First-principles data

With DD-RSH-CAM, we obtain for Cu_Y in cubic yttrium sesquioxide (lattice site of multiplicity 8 and Wyckoff letter a, bonded to 6 O, bond lengths averaging 2.28 Å) a closest copper–oxygen distance, charge state +2 of 1.99 Å, a copper displacement from the lattice site in the +2 charge state of 0.19 Å, a closest copper–oxygen distance, charge state -1 of 2.13 Å, a copper displacement from the lattice site in the -1 charge state of 0.00 Å, a closest copper–oxygen distance, charge state -2 of 1.91 Å and a copper displacement from the lattice site in the -2 charge state of 1.06 Å. With DFT (r2SCAN), we obtain for Cu_i in wurtzite beryllium monoxide (#186) (remark: this charge state isn't settled) a closest copper–oxygen distance, charge state -3 of 1.79 Å and a closest copper–beryllium distance, charge state -4 of 1.91 Å. With hybrid DFT (HSE06), we obtain for Cu_Te in α-tellurium(IV) oxide (#92) (remark: this charge state isn't settled) a closest copper–oxygen distance, charge state +2 of 1.89 Å, a copper displacement from the lattice site in the +2 charge state of 0.69 Å, a closest copper–oxygen distance, charge state -2 of 1.90 Å, a copper displacement from the lattice site in the -2 charge state of 0.49 Å, a closest copper–oxygen distance, charge state -3 of 1.91 Å and a copper displacement from the lattice site in the -3 charge state of 0.75 Å. Calculations on Cu on Zr's site in ZrO2 (P42/nmc) with DD-RSH-CAM (remark: this charge state isn't settled) yield a closest copper–oxygen distance, charge state +7 of 1.79 Å, a copper displacement from the lattice site in the +7 charge state of 1.03 Å, a closest copper–oxygen distance, charge state +6 of 1.81 Å, a copper displacement from the lattice site in the +6 charge state of 0.89 Å, a closest copper–oxygen distance, charge state -2 of 1.97 Å and a copper displacement from the lattice site in the -2 charge state of 0.27 Å. Calculations on Cu_Al in normal spinel magnesium aluminium oxide with DD-RSH-CAM yield a closest copper–oxygen distance, charge state -1 of 2.02 Å, a copper displacement from the lattice site in the -1 charge state of 0.00 Å, a closest copper–oxygen distance, charge state -2 of 2.18 Å and a copper displacement from the lattice site in the -2 charge state of 0.04 Å. With hybrid DFT (HSE06), we obtain for Cu_Ti in tetragonal barium metatitanate (remark: the perfect host is probably unstable at 0 K) a closest copper–oxygen distance, charge state -1 of 1.98 Å, a copper displacement from the lattice site in the -1 charge state of 0.06 Å, a closest copper–oxygen distance, charge state -2 of 2.04 Å, a copper displacement from the lattice site in the -2 charge state of 0.10 Å, a closest copper–oxygen distance, charge state -3 of 2.10 Å and a copper displacement from the lattice site in the -3 charge state of 0.07 Å. With DFT (r2SCAN), we obtain for Cu_i in ordered Hf0.5Zr0.5O2 (#65) a closest copper–oxygen distance, charge state +2 of 1.86 Å. Calculations on Cu_i in hexagonal lanthanum sesquioxide (#164) with DFT (r2SCAN) yield a closest copper–oxygen distance, charge state +3 of 1.84 Å, a closest copper–oxygen distance, charge state +2 of 1.93 Å, a closest copper–oxygen distance, charge state +1 of 2.07 Å and a closest copper–oxygen distance, charge state -1 of 2.53 Å. Calculations on interstitial Cu in Dy2O3 (Ia-3) with DD-RSH-CAM (remark: this charge state isn't settled) yield a closest copper–oxygen distance, charge state -2 of 2.12 Å. With DD-RSH-CAM, we obtain for Cu_Y in trigonal yttrium oxide fluoride (remark: this charge state isn't settled) a closest copper–oxygen distance, charge state -2 of 2.11 Å, a copper displacement from the lattice site in the -2 charge state of 0.54 Å, a closest copper–oxygen distance, charge state -4 of 2.10 Å and a copper displacement from the lattice site in the -4 charge state of 0.51 Å. With DFT (r2SCAN), we obtain for Cu_Al in α-aluminum(III) oxide a closest copper–oxygen distance, charge state -1 of 1.90 Å, a copper displacement from the lattice site in the -1 charge state of 0.10 Å, a closest copper–oxygen distance, charge state -2 of 1.92 Å and a copper displacement from the lattice site in the -2 charge state of 0.56 Å. Calculations on Cu_Li in ferroelectric lithium metaniobate (#161) with DD-RSH-CAM yield a closest copper–oxygen distance, charge state +4 of 1.92 Å, a copper displacement from the lattice site in the +4 charge state of 0.15 Å, a closest copper–oxygen distance, charge state +3 of 1.95 Å, a copper displacement from the lattice site in the +3 charge state of 0.20 Å, a closest copper–oxygen distance, charge state +2 of 1.97 Å and a copper displacement from the lattice site in the +2 charge state of 0.22 Å. With DD-RSH-CAM, we obtain for Cu_Ti in cubic strontium titanium trioxide (remark: this charge state isn't settled) a closest copper–oxygen distance, charge state +1 of 1.91 Å, a copper displacement from the lattice site in the +1 charge state of 0.01 Å, a closest copper–oxygen distance, charge state 0 of 1.92 Å, a copper displacement from the lattice site in the 0 charge state of 0.08 Å, a closest copper–oxygen distance, charge state -1 of 1.97 Å and a copper displacement from the lattice site in the -1 charge state of 0.00 Å. With DFT (r2SCAN), we obtain for Cu_Ti in ordered PbZr0.5Ti0.5O3 (#160) (remark: this charge state isn't settled) a closest copper–oxygen distance, charge state +1 of 1.92 Å, a copper displacement from the lattice site in the +1 charge state of 0.30 Å, a closest copper–oxygen distance, charge state -1 of 1.99 Å, a copper displacement from the lattice site in the -1 charge state of 0.09 Å, a closest copper–oxygen distance, charge state -2 of 1.97 Å and a copper displacement from the lattice site in the -2 charge state of 0.06 Å. Calculations on Cu_Ta in B-ditantalum pentoxide with hybrid DFT (HSE06) yield a closest copper–oxygen distance, charge state -3 of 1.90 Å, a copper displacement from the lattice site in the -3 charge state of 0.09 Å, a closest copper–oxygen distance, charge state -4 of 2.02 Å and a copper displacement from the lattice site in the -4 charge state of 0.08 Å. With DFT (r2SCAN), we obtain for Cu_i in B-diniobium pentoxide a closest copper–oxygen distance, charge state +5 of 1.85 Å, a closest copper–oxygen distance, charge state +4 of 1.84 Å, a closest copper–oxygen distance, charge state +3 of 1.91 Å, a closest copper–oxygen distance, charge state +2 of 1.89 Å and a closest copper–oxygen distance, charge state +1 of 1.88 Å.